PBEsol gives orthorhombic Ga5CoIr6 (space group Immm) a lattice constant a of 4.232 Å, a lattice constant b of 6.008 Å, a lattice constant c of 12.75 Å, a density of 15.99 g/cm³, a mean distance to the nearest neighbour of 2.580 Å and a shortest distance between two atoms of 2.555 Å.